Calculated properties

## Al₂ZnAu₂ (Pmmn, #59), (0 1 0) surface, 4.3 Å thick
DFT-HSE06 results
work function: 4.4 eV

## Ga₂AgSe₄ (I-4, #82), Ge at the Ga position (site 1 of 2), 1 of 10 replaced
DFT-PBEsol results
density of states within about 0.4 eV of the Fermi level: 0.590 states/eV per atom

## PdZr₆Te₂ (P-62m, #189), (10-10) surface, 20.0 Å thick
DFT-r2SCAN results
computed band gap: 0.0 eV

## IrO2 (P42/mnm), Li substituting for Ir, 1 in 8
DFT-HSE06 results
density of states within about 0.4 eV of the Fermi level: 0.280 states/eV per atom

## potassium germyl (P2₁/m, #11)
DFT-HSE06 results
lattice constant a: 4.827 Å
lattice constant b: 5.454 Å
lattice constant c: 7.001 Å

## BeZn3Te4 (P-43m), Sb substituting for Te, 1 in 16
DFT-PBEsol results
computed widest gap near the Fermi level: 1.627 eV
computed gap between filled and empty levels: 0.000 eV

## L1₁-ordered CuPt, Mg at the Pt position, 1 of 16 replaced
DFT-PBEsol results
density of states within about 0.4 eV of the Fermi level: 0.513 states/eV per atom

## Sn₂FeLiO₆ (C2/c, #15)
PBEsol+DMFT results
remark: not the ground state
largest lasting moment of a d shell in the paramagnet: 4.731 μB
largest instantaneous moment of a d shell: 4.756 μB